First-principles data

Calculations on a free-standing 1.94 nm thick (001) film of Al3Zr (zirconium trialuminide) in No. 139 (D0₂₃-type film of 13 atomic planes, Al termination on both sides, surface cut 2.14 Å above the first Al/Zr plane beneath, T = 300 K, I ∥ [010]) with PBEsol on rescaled r2SCAN geometries (remark: not checked against measurements) yield a ballistic conductance normalised to width of 12.6 G₀/nm, a ballistic conductance per unit cross-sectional area of 0.504 ×10¹⁵ S/m², an area-normalized ballistic conductance relative to bulk of 1.14 and a conductivity ratio σ/σ_bulk assuming equal, constant relaxation times of 1.03.
Calculations on the transition state for the gas-phase protolysis reaction Hf(CH3O)Cl3 + CH3OH → Hf(CH3O)2Cl2 + HCl (singlet reaction channel) with ωB97X-D3(BJ) yield an interatomic distance R(Hf-Cl) of the cleaving bond of 2.86 Å, a bond order (Mayer) of the Hf–Cl bond undergoing cleavage of 0.32, an interatomic distance R(H-O) of the cleaving bond of 1.51 Å, a bond order (Mayer) of the H–O bond undergoing cleavage of 0.15, a r(Hf–O) for the bond being formed of 2.00 Å and a Mayer bond order between the bond-forming Hf and O atoms of 0.82.
With HSE06 (relaxed in HSE06), we obtain for a substitutional fluorine impurity (F_O) in an amorphous oxide of Ga and Zn in the atomic ratio 2:1 (remark: a learned potential made the glass; not checked against measurements; a lower hop is often missed; one hop doesn't show how mobile it is) a standard deviation over sites of the lowest single-hop barrier for F migration, charge +1 of 0.36 eV.
Calculations on the band of the umbrella of CH3 bonded to C (one mode per cell) at the reacting site before the step Et* + H* → C2H6 (earlier: C2H6 dissociates at a bond to H) on bare Ru(0001) (1.0 nm² cell) with DFT-PBEsol (remark: not checked against measurements) yield an infrared intensity I⊥ (per cell, field perpendicular to the surface plane) of 2.1 km/mol.
Calculations on a Ge3≡Ge• dangling bond near the Al2O3/Ge(001) interface (0.6 Å into the Ge from interface 2, the lower (001) face of Ge against Al2O3, total charge 0, reaction: among the atoms of Ge• + HCl, a step that breaks O-Al, Al-Cl, O-H and Al-Cl and forms Ge-Cl, Ge-H and Al-O) with r2SCAN+rVV10 (remark: one path at one site in one model; not checked against measurements) yield an energy of reaction (final minus initial state) of 2.04 eV.
With DFT (r2SCAN), we obtain for an O atom (bonded to 1 In and 2 Ga; 3.07 Å from the defect) at an O vacancy with one H 2.6 Å away (charge -1; as H on metal; the missing O was bonded to 2 In and 1 Ga; the metals nearest to the vacant site are Ga at 1.6 Å, In at 1.9 Å, In at 2.0 Å, Ga at 3.6 Å and In at 3.7 Å) in a-InGaO (In:Ga = 1:1) (remark: not checked against measurements; a learned potential made the glass; metals trap two of the electrons, and in HSE06 such forms are almost never as stable as charge +1; without the cell's charged background, about 0.2 eV higher per unit of positive charge; with the core hole its sign may differ) an initial-state O 1s core-level binding energy shift relative to the O average in the defect-free film of -0.22 eV and an O 1s binding energy shift without final-state effects, relative to the same atom in the absence of the defect of -0.27 eV.
Calculations on Sb on Si's site next to a vacancy of Si in zinc-blende SiGe in F-43m (an ordered alloy, net spin 1 μB at charge 0 and 2 μB at charge -1) with HSE06 + one-dimensional multiphonon theory (remark: the same atoms are lower as another defect; the spin is unsure; from an extrapolated curve; other routes probably dominate; such values missed their lab check badly, and real capture can be far faster) yield a direct MPE electron capture cross section at 300 K (initial charge 0) of 2.1e-22 cm², a direct MPE electron capture cross section at 450 K (initial charge 0) of 2.2e-20 cm², a direct multiphonon rate coefficient for electron capture at T = 300 K into the defect with initial charge q = 0 of 4.2e-15 cm³/s, an activation energy of the electron capture cross-section near 300 K, charge state 0 of 0.33 eV, a direct MPE hole capture cross section at 300 K (initial charge -1) of 2.7e-18 cm² and a direct MPE hole capture cross section at 150 K (initial charge -1) of 5.4e-22 cm².
Calculations on Si_Zr-Nb_Zr in monoclinic zirconia (C1-symmetric defect with net charge 0) with RPBE at r2SCAN's lattice yield an interatomic distance d_Si–O from the defect Si, averaged over 3 adjacent O atoms of 1.673 Å.
Calculations on a Zn atom (bonded to 4 O; 3.48 Å from the defect) at interstitial H (charge -1; as H on metal; nearest metals In at 1.8 Å, Ga at 2.2 Å, Zn at 2.6 Å, Zn at 2.7 Å and Ga at 2.9 Å) in a-In–Ga–Zn–O with cation ratio In:Ga:Zn = 5:1:6 with DFT (r2SCAN) (remark: such values missed their lab check; a learned potential made the glass; usually not the lowest form at this charge; the sign means little, as η is near 1) yield a nuclear quadrupole coupling constant C_Q of ⁶⁷Zn of 26.8 MHz and an EFG tensor asymmetry of 0.94.
Calculations on the second intermediate in the aqueous cleavage of the Si-N bond of Si(OSi(OH)3)(OH)2-NHSiH3 (a cluster model of nitride with silica on it) by F⁻ with NH4⁺ (3 further explicit waters, etchant at 1 mol/L, its parts already together, associative path; at this point: adduct) with ωB97M-V/SMD//B3LYP-D4 yield a bond order (Wiberg) of the Si–N linkage to the departing fragment of 0.42, a q_IAO(central Si) of 1.90 e, a leaving N atom charge (IAO) of -0.94 e and a bond order (Wiberg) of the new Si–F linkage of 0.49.
Calculations on Fe_Ga-Al_Ga in β-gallium oxide in No. 12 (charge +1, spin 2, on the Ga site with 6 O at a mean 2.00 Å and the Ga site with 6 O at a mean 2.00 Å, about C1 symmetry, nucleus: O with 1 Fe at 1.86 Å, 1 Ga at 1.90 Å and 1 Al at 1.99 Å, 1.86 Å from the atom with the most spin) with DD-PBE0 on HSE06 geometries (remark: the ground state is unsure; the sign means little, as η is near 1) yield a CQ(¹⁷O) of 5.83 MHz.
With PBE0-D3(BJ)//ωB97X-D3(BJ), we obtain for the gas-phase dissociative ionization e⁻ + Mg(EtCp)(OH) → Mg(OH)⁺ + EtCp + 2 e⁻ (remark: not checked against measurements) a thermochemical threshold at 0 K of 10.85 eV.
With transition-state theory with Eckart tunneling on ωB97M-V//ωB97X-D3(BJ), we obtain for the reaction of gaseous SiH2I2 with Si(CH3)3(N(CH3)2) to give SiH2IN(CH3)2 and SiI(CH3)3 (remark: not checked against measurements) a decadic logarithm of the fraction of reactive collisions in the infinite-pressure limit at 100 °C of -20.5, a decadic logarithm of the fraction of reactive collisions in the infinite-pressure limit at 200 °C of -17.8, a decadic logarithm of the fraction of reactive collisions in the infinite-pressure limit at 300 °C of -16.0 and a decadic logarithm of the fraction of reactive collisions in the infinite-pressure limit at 400 °C of -14.8.
Calculations on interstitial Ar in MoN in Pnma (most stable site, Ar takes a site of N and pushes that atom out, Ar next to 6 Mo and 9 N, host N displaced off the lattice sites) with DFT (r2SCAN) yield a d_min(Ar-Mo) of 2.42 Å, a d_min(Ar-N) of 2.66 Å and an Ar–vacancy distance (vacancy on the nearest ideal N site) of 0.03 Å.
With DFT (r2SCAN), we obtain for an O atom (bonded to 1 Ga and 3 Zn; 3.66 Å from the defect) at interstitial H (charge +1; as a hydroxyl; nearest metals Ga at 2.5 Å, In at 2.6 Å, In at 2.7 Å, Ga at 2.9 Å and Zn at 3.0 Å) in a-In–Ga–Zn–O with cation ratio In:Ga:Zn = 1:1:2 (remark: such values missed their lab check; a learned potential made the glass) an electric quadrupole coupling constant C_Q of the O-17 nucleus of -2.75 MHz and an EFG tensor asymmetry of 0.45.
Calculations on interstitial O near the interface of SiO2 on the polar faces of Al0.25Ga0.75N (0.3 Å into the amorphous SiO2 from interface 2, the N face, (000-1), of Al0.25Ga0.75N against SiO2, bonded to 1 Ga + 1 O + 1 Si at charge +2, bonded to 1 Ga + 1 Si at charge -2) with TASK (remark: one site in one model; one charge is only metastable; the defect moves or rebonds away from this site; the same calculation in HSE06 missed its lab check) yield an ε(+2/+1) − E_VBM, Al0.25Ga0.75N of -1.34 eV and an ε(+1/0) − E_VBM, Al0.25Ga0.75N of -0.44 eV.
Calculations on SiH3(NMe2) adsorbed on bare diamond(100), with symmetric dimers (2×1) (molecular adsorption, coverage 0.99 nm⁻²) with RPBE-D3//r2SCAN+rVV10 (remark: the same calculation in r2SCAN+rVV10 missed its lab check; at best metastable, as a reacted form is lower in r2SCAN+rVV10) yield an energy of adsorption, negative when adsorption is favorable of -0.40 eV.
With DD-r2SCAN, we obtain for an Os_Cd center in CdTe (cadmium telluride) (net spin moment: 2 μB for charge 0, 3 μB for charge -1) (remark: the spin is unsure; a lower electronic state was found; such values missed their lab check) a ΔE_rel at q = 0, initial geometry q = -1 of 0.21 eV, a HR factor, q = 0, starting at the q = -1 geometry of 22, an effective phonon energy ħΩ in charge state 0, along the 0/-1 configuration coordinate of 8 meV, a ΔE_rel at q = -1, initial geometry q = 0 of 0.22 eV, a HR factor, q = -1, starting at the q = 0 geometry of 22 and an effective phonon energy ħΩ in charge state -1, along the 0/-1 configuration coordinate of 9 meV.
With DFT (r2SCAN), we obtain for a Ge3≡Ge• dangling bond near the HfO2/Ge(001) interface (0.6 Å into the Ge from interface 1, the upper (001) face of Ge against HfO2, total charge 0, reaction: Ge• + H2O → Ge-OH + H) (remark: one path at one site in one model; the released atom ends up bonded, not free; not checked against measurements) an ETS − EIS of 0.79 eV, a reverse reaction barrier of 0.11 eV and an energy of reaction (final minus initial state) of 0.68 eV.
With hybrid DFT (HSE06), we obtain for Li_i-Sr_Hf in monoclinic hafnium oxide in No. 14 (net spin moment: 0 μB for charge +1, 1 μB for charge 0) (remark: one charge is never the lowest (negative U); one vibration describes it poorly; from an extrapolated curve; such values missed their lab check) a HR factor, q = +1, starting at the q = 0 geometry of 41.
Calculations on a freestanding rutile-type TiO2 (P42/mnm) nanosheet with (100) faces and a thickness of 6 cation layers (2×2 cell, 1 × (3 O replaced by 2 N) on each face per 54 Å² cell) with r2SCAN+rVV10 (remark: not checked against measurements) yield a percentage change from bulk in the separation of cation layers 1 and 2 (labelled from the surface whose vacuum level is higher) of 0.2 %, a percentage change from bulk in the separation of cation layers 2 and 3 (labelled from the surface whose vacuum level is higher) of 2.0 %, a percentage change from bulk in the separation of cation layers 3 and 4 (labelled from the surface whose vacuum level is higher) of 0.0 %, a percentage change from bulk in the separation of cation layers 4 and 5 (labelled from the surface whose vacuum level is higher) of 1.7 % and a percentage change from bulk in the separation of cation layers 5 and 6 (labelled from the surface whose vacuum level is higher) of 0.2 %.
With hybrid DFT (HSE06), we obtain for an As vacancy near the Al2O3/In0.5Ga0.5As(001) interface with As termination (9.7 Å from interface 1 toward the In0.5Ga0.5As bulk, top As-terminated (001) In0.5Ga0.5As/Al2O3 boundary, bonds to 2 Ga + 2 In) (remark: one site in one model; one charge is only metastable; not converged with the cell's size; this method missed its lab check; includes rebonding) a configuration-coordinate difference ΔQ between the +1 and -1 charge states of 11.9 amu^½ Å.
With r2SCAN+rVV10, we obtain for a 2-atom Re cluster on bare TaC(100) (lowest heaped or upright form) a shortest Re-Re distance in the cluster of 2.25 Å, a d_min(C_surf) of 2.20 Å, a net Bader charge of the cluster of 0.04 e, a μ_spin(cluster), Hirshfeld of 2.0 μB and an adhesion energy from a single-point free-cluster reference at the supported geometry (positive if bound) of 4.65 eV.
With transition-state theory with Eckart tunneling on PW6B95-D3(BJ)//ωB97X-D3(BJ), we obtain for the abstraction Ga(C2H5)3(g) + O(g) → Ga(CH3CH)(C2H5)2(g) + OH(g) (remark: in ωB97M-V at 300 °C it's limited by collisions, so only an upper bound; overstated, as the saddle lies below the reactants; the pair may be trapped as a complex) a log10 k_HPL at 100 °C (k in cm³/molecule/s) of -9.2, a log10 k_HPL at 200 °C (k in cm³/molecule/s) of -9.2, a log10 k_HPL at 300 °C (k in cm³/molecule/s) of -9.1 and a log10 k_HPL at 400 °C (k in cm³/molecule/s) of -9.1.